Computed values

crystal & space group & system & theory & remark & result \\
\hline
Sn$_5$BiSe$_6$ & C2/m & (010) surface, d$_{slab}$ = 18.6 Å & r2SCAN & - & surface energy 0.24 J m-2 \\
ScTiNi & Pnma & (001) surface, d$_{slab}$ = 14.7 Å & vdW-DF2 & doubtful: it includes the strain energy of another functional's geometry & surface energy 1.52 J m-2 \\
ZrIn$_2$Al & I4/mmm & - & r2SCAN+D3(BJ) & - & electronic density of states near the Fermi level (within about 0.2 eV) 0.314 states/eV per atom; Fermi-surface average of v$_F$ 6.884 10⁵ m/s \\
Au$_3$Sb$_2$ & Ibam & (010) surface, d$_{slab}$ = 5.7 Å & PBEsol & - & surface energy 0.57 J m-2 \\
Y$_4$SnN$_2$S & P-6m2 & Te at the S position, 1-in-4 replacement & r2SCAN & - & electronic density of states near the Fermi level (within about 0.4 eV) 0.325 states/eV per atom \\
Nb$_3$MoN$_4$ & P-6m2 & neutral N vacancy defect (next to 6 Nb), 32-atom simulation cell, with respect to the elemental phases & PET-OMat-S (machine-learned potential) & - & defect formation enthalpy ΔH$_f$ 1.90 eV \\
Ti$_5$MoMn$_6$ & Immm & (001) surface, d$_{slab}$ = 12.5 Å & r2SCAN & doubtful & work function Φ 4.43 eV \\
Ti$_6$ZnBi & P-6m2 & - & r2SCAN & - & electronic density of states near the Fermi level (within about 0.4 eV) 1.089 states/eV per atom \\